* Si–N scission of a water-solvated silicon nitride cluster (Si(NH₂)₃-NH₂) by H₃PO₄ in combination with the H₃O⁺ cation, associative reaction path, 1 M etchant as a preformed complex, 3 added explicit waters: ωB97M-V/SMD//B3LYP-D4 (remark: this method missed its lab check) Gibbs energy of the fifth intermediate relative to the separated reactants (adduct, 25 °C) -187.6 kJ/mol